1. nickel monoaluminide (Pm$\bar{3}$m, cubic), C-O pair (both atoms off-center substitutionals on Ni sites), CsCl prototype, 108-site cell, d(C–O) = 2.73 Å, d(site–site) = 2.86 Å, no host neighbors in common, C coordination 1 Ni + 4 Al, O coordination 4 Al: PBEsol on rescaled r2SCAN geometries (remark: not checked against measurements; the lone C has another site of nearly the same energy; may include binding to the vacancies beside the guests) pair binding energy (positive when binding is favorable) 1.206 eV
2. one Zr atom on free-standing monolayer GaS with one S vacancy in the upper face: r2SCAN+rVV10 (remark: this method missed its lab check; a lower state that displaces an atom of the sheet isn't counted) binding strength at the deepest site, measured from the isolated atom (positive if bound) 4.80 eV, formation energy at the most stable site, referenced to bulk Zr 1.16 eV, relative energy of the deepest site (zero: adatom on pristine sheet) -1.79 eV
3. Cu (Fm-3m), Mn-F pair (Mn on Cu's site and F on Cu's site), 108-site supercell, 4.00 Å apart, on lattice sites 3.57 Å apart, sharing no host neighbours: PBEsol on rescaled r2SCAN geometries (remark: the same calculation in r2SCAN missed its lab check on indium's pairs in Cu and Ag) pair binding energy (positive when binding is favorable) -0.014 eV
4. one Cs atom on free-standing graphene with a divacancy rebuilt as three pentagons and three heptagons: HSE06+rVV10 on r2SCAN+rVV10 geometries (remark: the same calculation in r2SCAN+rVV10 missed its lab check) binding strength at the deepest site, measured from the isolated atom (positive if bound) 2.96 eV, energy of the transition state for crossing the sheet, with the free atom as zero 11.62 eV, relative energy of the deepest site (zero: adatom on pristine sheet) -1.31 eV, ΔE$_{TS}$ for passing through the sheet (ref. adatom on pristine sheet) 13.28 eV
5. Ru (P63/mmc), N-O pair (interstitial N and interstitial O), 96-site supercell: RPBE on rescaled r2SCAN geometries (remark: not checked against measurements) E$_b$ of the most stable configuration found (E$_b$ > 0 for attraction) 0.020 eV
6. one calcium atom on an unsupported InSe monolayer with one selenium vacancy on the upper side: r2SCAN+rVV10 (remark: this method missed its lab check; a lower state that displaces an atom of the sheet isn't counted) binding strength at the deepest site, measured from the isolated atom (positive if bound) 3.31 eV, formation energy at the most stable site, referenced to bulk Ca -1.08 eV, relative energy of the deepest site (zero: adatom on pristine sheet) -1.90 eV
7. molybdenum (Im$\bar{3}$m, cubic), Si on one Mo site paired with F displaced from the center of a second, vacant Mo site, 108-site supercell, pair separation 2.65 Å, lattice-site separation 2.73 Å, no common host neighbors, F coordinated by 4 Mo: r²SCAN (remark: this method missed its lab check on indium's pairs in Cu and Ag; may include binding to the vacancy beside F) pair binding energy (positive when binding is favorable) 0.322 eV
8. single Sc atom on freestanding pristine monolayer 1T-HfS$_2$: r2SCAN+rVV10 (remark: this method missed its lab check; may not be converged) binding strength at the deepest site, measured from the isolated atom (positive if bound) 4.25 eV, energy of the transition state for crossing the sheet, with the free atom as zero -0.89 eV, formation energy at the most stable site, referenced to bulk Sc -0.06 eV, relative energy of the pass-through transition state (zero: Sc atom in its bulk) 3.31 eV
9. cobalt (Fm$\bar{3}$m, cubic), C-N interstitial pair, 3.70 Å pair in a 108-site cell, first shells of 6 Co for C and 6 Co for N, 1 host atom common to both: RPBE on rescaled r2SCAN geometries (remark: not checked against measurements) pair binding energy (positive when binding is favorable) -0.077 eV
10. one Ca atom on a free-standing 1H-WS$_2$ sheet with an O impurity on one S site of the upper surface: RPBE on r2SCAN+rVV10 geometries (remark: the same calculation in r2SCAN+rVV10 missed its lab check) binding strength at the deepest site, measured from the isolated atom (positive if bound) 0.88 eV, energy of the transition state for crossing the sheet, with the free atom as zero 6.57 eV, relative energy of the deepest site (zero: adatom on pristine sheet) -0.63 eV, ΔE$_{TS}$ for passing through the sheet (ref. adatom on pristine sheet) 6.82 eV
11. RuAl (Pm$\bar{3}$m, no. 221), F-O complex (off-center substitutional F at the Ru site, interstitial O), CsCl type structure, 108-site supercell, 2.90 Å apart, sharing no host neighbours, F beside 2 Al, O beside 2 Al: PBEsol on rescaled r2SCAN geometries (remark: not checked against measurements; may include binding to the vacancy beside F) pair binding energy (positive when binding is favorable) 1.152 eV
12. single In atom on unsupported pristine single-layer graphene at 2% equibiaxial tensile strain: RPBE on r2SCAN+rVV10 geometries (remark: the same calculation in r2SCAN+rVV10 missed its lab check; may not be converged) binding strength at the deepest site, measured from the isolated atom (positive if bound) 0.55 eV, energy of the transition state for crossing the sheet, with the free atom as zero 10.73 eV